First-principles data

[HSE] K9Fe2S7 in P213: calculated direct band gap = 2.92 eV
[HSE] Na2ErPuO6 in R-3 (remark: 4f levels left out): calculated direct band gap = 3.28 eV
[HSE] C2H3N5O2 in P212121: calculated direct band gap = 5.11 eV, calculated SOC-corrected band gap = 5.00 eV
[HSE] Dy2O3 in R-3c (remark: 4f levels left out): calculated direct band gap = 6.01 eV [experiment: Dy2O3 (Ia-3): band gap 4.9 eV]
[r2SCAN+U] KNpSn2Cl8 in P-1: calculated direct band gap = 2.80 eV, calculated SOC-corrected band gap = 2.45 eV
[HSE] Cs2Ce2PaSe6 in C2/m: calculated direct band gap = 2.13 eV
[HSE] Li5Ni3Ti2O10 in P-1: calculated direct band gap = 1.96 eV
[HSE] C12H12N2O16Yb2 in P-1: calculated direct band gap = 4.23 eV
[HSE] geigerite Mn5(HAsO4)2(AsO4)2·10H2O: calculated direct band gap = 4.12 eV
[r2SCAN+rVV10] C20H13BrClN3O in P-1: calculated direct band gap = 2.55 eV
[HSE] SrCuScSe3 in Pnma: calculated direct band gap = 1.46 eV, calculated SOC-corrected band gap = 1.44 eV
[r2SCAN+rVV10] C7H4AsF7N4S3 in P-1: calculated direct band gap = 1.85 eV
[HSE] CsAg2NbBr8 in P-1: calculated direct band gap = 0.77 eV, calculated SOC-corrected band gap = 0.76 eV, calculated minimum direct band gap with spin-orbit coupling = 0.76 eV
[HSE] Na3SmTm2Se6 in C2/m (remark: 4f levels left out): calculated direct band gap = 3.14 eV
[HSE] C24H38Br2NiO2P2 in P-1: calculated direct band gap = 3.65 eV, calculated SOC-corrected band gap = 3.57 eV
[GW (G0W0@r2SCAN)] MgCd4Se5 in I-4: calculated direct band gap = 2.25 eV, quasiparticle residue at the top of the valence band = 0.78, spectral weight of the quasiparticle peak at the CBM = 0.81, calculated SOC-corrected band gap = 2.13 eV, calculated minimum direct band gap with spin-orbit coupling = 2.13 eV
[r2SCAN+U] BaCoF5 in C2/m: calculated direct band gap = 2.42 eV
[r2SCAN+rVV10] Cs2KLuSb2 in Ibam: calculated direct band gap = 1.67 eV, calculated SOC-corrected band gap = 1.63 eV
[r²SCAN] BaNH in Cmcm: calculated direct band gap = 1.86 eV
[HSE] LiAc(CO3)2 in C2/c: calculated direct band gap = 7.26 eV, calculated SOC-corrected band gap = 7.19 eV, calculated minimum direct band gap with spin-orbit coupling = 7.24 eV
[r2SCAN+rVV10] C13H19ClO3 in P21: calculated direct band gap = 3.62 eV
[HSE] CaSnO2S in P4mm: calculated direct band gap = 1.90 eV, calculated SOC-corrected band gap = 1.81 eV, calculated minimum direct band gap with spin-orbit coupling = 1.87 eV
[HSE] AgSCl5 in Imma: calculated direct band gap = 1.98 eV, calculated SOC-corrected band gap = 1.78 eV
[HSE] Ra3Cu2H8 in R-3m: calculated direct band gap = 3.22 eV, calculated SOC-corrected band gap = 2.82 eV, calculated minimum direct band gap with spin-orbit coupling = 3.22 eV